First-principles data

crystal & symmetry & theory & remark & formation enthalpy [eV per atom] \\
\hline
LaNi2AsN & Cmcm & r2SCAN meta-GGA & - & -0.8 \\
K2Li2TiSe4 & C2/m & r2SCAN meta-GGA & - & -1.4 \\
MgBeC4 & Cmmm & SCAN & - & 0.5 \\
SrSn2As2 & R-3m & optB88-vdW & - & -0.6 \\
Fe2Pd5Pt & I4/mmm & rVV10 & doubtful: it includes the strain energy of another functional's geometry & -0.1 \\
WVGe2Si2 & Cm & SCAN & doubtful: it includes the strain energy of another functional's geometry & -0.2 \\
LaGaSe2 & Pmn2_1 & LAK & - & -1.5 \\
Cu3WAs2 & P-4m2 & PET-OMat-S (machine-learned potential) & - & 0.1 \\
BaInAlGe2 & P3m1 & PET-OMat-S (machine-learned potential) & - & -0.3 \\
VMn2Al & Fm-3m & RPA@PBEsol & doubtful: it includes the strain energy of another functional's geometry & -0.3 \\
SrZn2GeSi & I4mm & HSE06 hybrid DFT & doubtful: it includes the strain energy of another functional's geometry & -0.3 \\
Ga3NPAs & P3m1 & vdW-DF-cx & doubtful: it includes the strain energy of another functional's geometry & -0.2 \\